{"compound": "LaScPt2Zn", "space_group": "I-4m2", "system": "+1.5% biaxial strain in the (001) plane", "method": "DFT (PBEsol)", "electronic DOS in a window of about ±0.2 eV centered on the Fermi energy [states/eV per atom]": 0.722, "ΔE vs. the undeformed cell [meV/atom]": 3.489, "mean in-plane stress σ∥ (positive = tensile) [GPa]": 1.814}
{"compound": "TiMo2V", "space_group": "F-43m", "method": "AM05", "electronic DOS in a window of about ±0.2 eV centered on the Fermi energy [states/eV per atom]": 1.260, "Fermi velocity averaged over the Fermi surface [10⁵ m/s]": 4.456}
{"compound": "La2AuAg3", "space_group": "Pmm2", "method": "DFT (r2SCAN)", "electronic DOS in a window of about ±0.2 eV centered on the Fermi energy [states/eV per atom]": 0.783}
{"compound": "Hf5Ni3", "space_group": "P4/mmm", "method": "HSEsol+SOC", "electronic DOS in a window of about ±0.2 eV centered on the Fermi energy [states/eV per atom]": 0.527}
{"compound": "platinum digermanide (PtGe2)", "space_group": "Fm-3m", "method": "HSE03", "electronic DOS in a window of about ±0.2 eV centered on the Fermi energy [states/eV per atom]": 0.355, "Fermi velocity averaged over the Fermi surface [10⁵ m/s]": 8.554}
{"compound": "A15 Ti3Au", "method": "DFT (r2SCAN)", "electronic DOS in a window of about ±0.2 eV centered on the Fermi energy [states/eV per atom]": 0.896, "polycrystalline shear modulus in the Voigt-Reuss-Hill approximation [GPa]": 77.23, "Hill-averaged Young's modulus [GPa]": 197.6, "single-crystal elastic constant C11 [GPa]": 270.4, "single-crystal elastic constant C12 [GPa]": 88.99, "single-crystal elastic constant C44 [GPa]": 69.35}
{"compound": "Mn4Al3Si", "space_group": "P4/mmm", "system": "+2.25% biaxial strain in the (001) plane", "method": "DFT (PBEsol)", "electronic DOS in a window of about ±0.2 eV centered on the Fermi energy [states/eV per atom]": 0.866, "spin polarization near EF [%]": -76.08, "highest spin magnetic moment among all atomic sites [Bohr magnetons]": 1.959, "ΔE vs. the undeformed cell [meV/atom]": 4.185, "mean in-plane stress σ∥ (positive = tensile) [GPa]": 2.604}
{"compound": "MgIr2Ga", "space_group": "P4/mmm", "system": "+1.5% biaxial strain in the (100) plane, other dimensions held", "method": "hybrid DFT (HSE06)", "electronic DOS in a window of about ±0.2 eV centered on the Fermi energy [states/eV per atom]": 0.213, "Fermi velocity averaged over the Fermi surface [10⁵ m/s]": 10.99, "ΔE vs. the undeformed cell [meV/atom]": 9.385, "mean in-plane stress σ∥ (positive = tensile) [GPa]": 6.881}
{"compound": "A15 Nb3Rh", "system": "+1% uniaxial strain along [110]", "method": "DFT (LDA)", "electronic DOS in a window of about ±0.2 eV centered on the Fermi energy [states/eV per atom]": 0.805}
{"compound": "MoIr2Al", "space_group": "P4/mmm", "method": "hybrid DFT (HSE06)", "electronic DOS in a window of about ±0.2 eV centered on the Fermi energy [states/eV per atom]": 0.200, "Fermi velocity averaged over the Fermi surface [10⁵ m/s]": 9.705, "polycrystalline shear modulus in the Voigt-Reuss-Hill approximation [GPa]": 186.7, "Hill-averaged Young's modulus [GPa]": 464.4, "single-crystal elastic constant C11 [GPa]": 600.0, "single-crystal elastic constant C12 [GPa]": 124.9}
{"compound": "orthorhombic tungsten diphosphide", "method": "HSEsol+SOC", "electronic DOS in a window of about ±0.2 eV centered on the Fermi energy [states/eV per atom]": 0.137}
{"compound": "Ba2Rh2Zn", "space_group": "R-3m", "system": "-2.4% biaxial strain in the (0001) plane", "method": "DFT (r2SCAN)", "electronic DOS in a window of about ±0.2 eV centered on the Fermi energy [states/eV per atom]": 0.946, "mean in-plane stress σ∥ (positive = tensile) [GPa]": -2.036}